First-principles data

With DFT-PBEsol, we obtain for TiSnPb2O6 (R3m, No. 160) an E_f of -1.95 eV/atom.